Calculated properties

Calculations on CuAlTeS [I212121] with DFT-r2SCAN (remark: signs depend on the cell's orientation) yield an electrons' part of the Pockels coefficient (r52) of -0.02 pm/V, an electrons' part of the Pockels coefficient (r41) of -0.02 pm/V and an electrons' part of the Pockels coefficient (r63) of -0.02 pm/V. With DFT-r2SCAN, we obtain for trigonal Li2SrSiO4 [P3121] (remark: signs depend on the cell's orientation) an electrons' part of the Pockels coefficient (r41) of 0.00 pm/V and an electrons' part of the Pockels coefficient (r11) of -0.09 pm/V. Calculations on tetragonal Cu2MgSiS4 [I-42m] with DFT-r2SCAN (remark: signs depend on the cell's orientation) yield an electrons' part of the Pockels coefficient (r41) of 0.01 pm/V and an electrons' part of the Pockels coefficient (r63) of 0.01 pm/V.